DFT results

nitrogen impurity at the Σ5 (310)[001] symmetric tilt boundary in fcc iridium (interstitial solute, 1.07×10¹⁴ atoms/cm²) was studied in DFT-r2SCAN, where its minimum N-Ir internuclear distance equals 1.93 Å, its Bader charge of the N solute equals -0.88 e and its grain boundary expansion relative to the clean boundary, measured along the boundary normal equals 0.05 Å.